Computed values

Formula & Space group & Case & Method & Remark & E$_{surf}$ [J m-2] \\
\hline
La$_3$Ga$_2$Ge$_4$(010) slab & C2/m & 8.5 Å thin film & HISS & doubtful: it includes the strain energy of another functional's geometry & 0.77 \\
CaPd$_4$Ga$_2$Al(10-10) slab & R-3m & 6.2 Å thin film & AM05 & doubtful: it includes the strain energy of another functional's geometry & 1.46 \\